## TaTmEu2O6 in C2/m
r2SCAN results
sizes of spin moments without the 4f moments of Tm (with spin-orbit coupling, Eu): 6.66 μB
net spin moment without the 4f moments of Tm (with spin-orbit coupling): 13.96 μB per formula unit